Calculated properties

PBE gives GaScN<sub>2</sub> (10-10) in R-3m, rhombohedral (5.4 Å thick layer) a conduction band minimum below the vacuum level of 2.60 eV.

PBEsol predicts that Al<sub>2</sub>NiRu (110) in P4/mmm, tetragonal (4.2 Å thick layer) has a nearest-neighbor distance averaged over all atoms of 2.467 angstrom, a film thickness (nucleus to nucleus) of 2.137 angstrom and a minimum distance between any two atoms of 2.445 angstrom.

PET-OMat-S (machine-learned potential) predicts that a sheet of HfSnS2Se2 has a mixing enthalpy ΔH<sub>mix</sub> with respect to HfSSe and SnSSe in the same 2D structure of 27.16 meV atom⁻¹.

PBEsol predicts that Fe<sub>2</sub>O<sub>3</sub> (0001) in R-3c, rhombohedral (4.4 Å thick layer) (remark: doubtful) has a surface energy γ of 1.19 J/m^2. Experiment gives Fe2O3 (haematite, R-3c) a mean surface energy of 1.357 J/m² (surface free energy in vacuo).